Calculated properties

La_Hf–V_O complex at the 180° (110) domain wall in orthorhombic Pca2_1 Hf0.5Zr0.5O2, with the tetragonal pattern reversed and the polar layers in register, cations ordered in planes that alternate along c, charge +1, defect at (0, 0, 0) and (0.25, -0.25, 0.25) of the non-polar parent's cell, 3-fold O site, one defect per 74 Å² of wall, wall moving with oxygen crossing the cation plane by LDA on r²SCAN+rVV10 geometries (remark: not checked against measurements; the defect changes its form as the wall passes; a layer can be half reversed, so the wall's places are only nominal; depends on the cell's width; a well on the path isn't counted; uncorrected for its images' field, which can attract the wall) → ΔE_barrier for the DW to pass the defect, overall, easier direction 1.229 eV, largest overall uphill energy for the domain wall to get past the defect, harder of the two directions 1.229 eV
Y_Hf–V_O complex at the 180° (100) domain wall in orthorhombic Pca2_1 Hf0.5Zr0.5O2, tetragonal pattern preserved, polar layers aligned, layered cation ordering along c, charge state +1, defect at (0, 0, 0) and (0.25, -0.25, 0.25) in the nonpolar parent cell, 3-fold coordinated O site, one defect per 51 Å² of wall area, wall motion with O remaining inside its cation tetrahedron by HSE06 on r²SCAN+rVV10 geometries (remark: not checked against measurements; the defect changes its form as the wall passes; a layer can be half reversed, so the wall's places are only nominal; the wall slides freely from some places; the fixed cell favours places midway through a step; depends on the cell's width; uncorrected for its images' field, which can attract the wall) → ΔE_barrier for the DW to pass the defect, overall, easier direction 0.816 eV, largest overall uphill energy for the domain wall to get past the defect, harder of the two directions 0.942 eV